Simulation summary

* NaCl3 (sodium trichloride) [R-3m], +1% axial strain in the [1-100] direction: LDA calculated band gap 2.08 eV